Simulation summary

GaSrSiH (space group P3m1, No. 156), temperature: 600, doping: 20 / DFT-r2SCAN / PF(best axis)/PF(polycrystal) for electron doping: 1.30
MgSrAsH (space group P3m1, No. 156), temperature: 600, doping: 20 / DFT-r2SCAN / PF(best axis)/PF(polycrystal) for electron doping: 1.35